DFT results

compound; space group; case; method; remark; result
WNbO4; P-6m2; Ta(Nb) defect, 1 in 4; PBE+D3(BJ); -; density of states within about 0.4 eV of the Fermi level 0.331 states/eV per atom
AlCu; P4/mmm; under +1.5% of biaxial strain in the (001) plane; DFT-PBE; -; density of states within about 0.4 eV of the Fermi level 0.310 states/eV per atom
Li2Pt3; C2/m; -; optB88-vdW; doubtful; density of states within about 0.4 eV of the Fermi level 0.445 states/eV per atom
WNbSe4; P-6m2; Ga(W) defect, 1 in 4; PBE+D3(BJ); -; density of states within about 0.4 eV of the Fermi level 0.638 states/eV per atom
AlTi3N4; P3m1; neutral Li(i) defect, 32-atom cell; DFT-PBEsol; -; density of states within about 0.4 eV of the Fermi level 0.503 states/eV per atom
ScS; Immm; Zr(Sc) defect, under -0.75% of biaxial strain in the (110) plane, 6.25% Zr; DFT (LDA); -; density of states within about 0.4 eV of the Fermi level 0.507 states/eV per atom
HfZrC2; R-3m; neutral Zr vacancy, 28-atom cell; DFT-PBE; -; density of states within about 0.4 eV of the Fermi level 0.304 states/eV per atom
ThSiS; I4/mmm; As(Si) defect, 1 in 10; DFT (LDA); -; density of states within about 0.4 eV of the Fermi level 0.239 states/eV per atom
TiWS2Te2; P-6m2; As(Te) defect, 1 in 8; PBE+D3(BJ); -; "density of states within about 0.4 eV of the Fermi level 0.460 states/eV per atom; spin polarisation near the Fermi level 6.58 %; net spin moment of the cell 1.008 μB; largest spin moment on one atom 0.161 μB"
ZrNb3B8; P6/mmm; neutral B interstitial, 24-atom cell; revPBE+SOC; -; density of states within about 0.4 eV of the Fermi level 0.292 states/eV per atom
PbSnSi3CGe4; Cm; -; DFT-PBE; -; density of states within about 0.4 eV of the Fermi level 0.189 states/eV per atom
IrTiO3; R3c; -; DFT (LDA); -; "density of states within about 0.4 eV of the Fermi level 0.704 states/eV per atom; largest spin moment on one atom 0.001 μB"
PbBiBa2O6; C2/m; -; MS2; -; density of states within about 0.4 eV of the Fermi level 0.088 states/eV per atom
Mo2Nb2Se3S3; Pm; -; DFT-r2SCAN; -; "density of states within about 0.4 eV of the Fermi level 0.373 states/eV per atom; energy of mixing from NbMoSe3 and NbMoS3 in the P21/m structure 13.01 meV/atom"
C14 Laves phase KAu2; P63/mmc; -; DFT-PBE; -; density of states within about 0.4 eV of the Fermi level 0.251 states/eV per atom
Ni2PtFe; Cmmm; -; DFT-PBEsol; -; "density of states within about 0.4 eV of the Fermi level 1.021 states/eV per atom; spin polarisation near the Fermi level -52.72 %; largest spin moment on one atom 2.926 μB"
NbScSi2; Pmc2_1; neutral V(Si) defect (next to 3 Nb, 4 Sc and 2 Si), 32-atom cell; DFT-PBE; -; density of states within about 0.4 eV of the Fermi level 0.475 states/eV per atom
Ni3Pt; Cmmm; -; DFT-r2SCAN; -; "density of states within about 0.4 eV of the Fermi level 0.942 states/eV per atom; spin polarisation near the Fermi level -61.03 %; largest spin moment on one atom 0.869 μB"
ordered BaSi1.75Ge0.25; C2; -; DFT (LDA); -; density of states within about 0.4 eV of the Fermi level 0.334 states/eV per atom
NbMoTe4; P-6m2; -; rev-vdW-DF2; -; density of states within about 0.4 eV of the Fermi level 0.464 states/eV per atom
InHf2C MAX phase; -; Hg(In) defect, 1 in 8; DFT-PBEsol; -; density of states within about 0.4 eV of the Fermi level 0.309 states/eV per atom
hcp Cd; -; -; DFT-PBEsol; -; "density of states within about 0.4 eV of the Fermi level 0.263 states/eV per atom; Drude plasma energy (mean over directions) 7.956 eV; Drude plasma energy (in the basal plane) 7.573 eV; Drude plasma energy (along c) 8.673 eV; resistivity times mean free path, ρλ (mean over directions) 12.06 10⁻¹⁶ Ω m²; resistivity times mean free path, ρλ (in the basal plane) 12.80 10⁻¹⁶ Ω m²"
ordered Sn0.5Ge0.3Si0.2; Cm; Al(Ge) defect (next to 2 Si and 2 Sn), 11.1% Al; PW91; -; density of states within about 0.4 eV of the Fermi level 0.133 states/eV per atom
NiAs-type CuSn; P6_3/mmc; neutral O(i) defect, 32-atom cell; DFT-PBE; -; density of states within about 0.4 eV of the Fermi level 0.305 states/eV per atom
Si5C2Ge3; Cm; -; GFN1-xTB (tight binding); -; density of states within about 0.4 eV of the Fermi level 0.067 states/eV per atom
Al2Ru4NbTi; R-3m; Ta(Nb) defect, 1 in 4; DFT-PBE; -; density of states within about 0.4 eV of the Fermi level 0.472 states/eV per atom
Na2Re2AsP; P4mm; neutral As vacancy, under +3% of biaxial strain in the (001) plane, 24-atom cell; DFT-PBE; -; density of states within about 0.4 eV of the Fermi level 0.601 states/eV per atom
RuNi2AgAl4; R-3m; neutral Ni vacancy, 32-atom cell; DFT-PBE; -; density of states within about 0.4 eV of the Fermi level 0.325 states/eV per atom
TaMoN; P4/nmm; -; DFT (LDA); -; density of states within about 0.4 eV of the Fermi level 0.291 states/eV per atom
rutile VO2; P42/mnm; In substituting for V, 1 in 8; DFT-PBE; -; "density of states within about 0.4 eV of the Fermi level 0.440 states/eV per atom; spin polarisation near the Fermi level 82.74 %; net spin moment of the cell 5.999 μB; largest spin moment on one atom 1.080 μB"
SnTe2; I4_1/amd; -; r2SCAN+SOC; -; density of states within about 0.4 eV of the Fermi level 0.535 states/eV per atom
IrCuAl4; I422; neutral Cu vacancy, 24-atom cell; DFT-r2SCAN; -; density of states within about 0.4 eV of the Fermi level 0.382 states/eV per atom